Compound  Space group  Case  Functional  Direction-averaged lattice thermal conductivity at room temperature from the phonon BTE with a machine-learning interatomic potential [W/mK]  κ$_L$ along the highest-κ$_L$ direction (BTE, MLIP, 300 K) [W/mK]  Smallest eigenvalue of κ$_{lat}$ (ML potential, phonon BTE, T = 300 K) [W/mK]  Ratio of maximum to minimum directional lattice thermal conductivity at room temperature from the Boltzmann transport equation with a machine learning interatomic potential  Orientation-averaged phonon thermal conductivity at room temperature excluding phonon-isotope scattering (BTE with MLIP force constants) [W/mK]  Average phonon linewidth-to-frequency ratio at room temperature from the Boltzmann transport equation with a machine-learned interatomic potential [%]
ZnNiO2  P3m1  temperature: 300  Boltzmann equation in PET-OMat, on a structure that the potential relaxed and DFT didn't  7.46  7.86  6.66  1.18  7.62  3.00
CsVN$_2$  Fd$\bar{3}$m, cubic  temperature: 300  Boltzmann equation in PET-MAD, on a structure that the potential relaxed and DFT didn't  5.51  5.51  5.51  1.00  5.52  3.97